Calculated properties

crystal	space group	case	method	calculated band gap Eg [eV]
tetragonal PdZrAs2(100) surface	P4/nmm	13.5 Å film	hybrid DFT (HSE06)	0.00
orthorhombic MgZr2N3(001) surface	Pnma	9.5 Å film	HSEsol	0.00
monoclinic CaPb3Ag4Bi4	Cm	-	DFT (r2SCAN)	0.00
Ba3Au4Cu2	C2/m	(010) surface, 6.9 Å film	optB88-vdW	0.00
triclinic Pd13Sn2(100) surface	P-1	9.0 Å film	hybrid DFT (HSE06)	0.00
rhombohedral CaLa3In8	R3m	-	BLYP	0.00
In2Te5(II)	-	-	rVV10	0.52
tetragonal SrRhPdP2(100) surface	I-4m2	4.1 Å film	hybrid DFT (HSE06)	0.00